Calculated properties

DFT-PBEsol run on MgCd₄Se₃S₂ in #5 finished: compression modulus = 54 GPa